| Crystal | Space group | Theory | Electronic contribution to the dielectric constant | Refractive index n | Optical anisotropy Δn | Reflectance in the transparent region below the gap | High-frequency polarizability α∞ [Å³ per formula unit] |
|---|---|---|---|---|---|---|---|
| Ca(VO)2(PO4)2 | Fdd2 | HSE06 | 3.54 | 1.88 | 0.123 | 0.093 | 18.2 |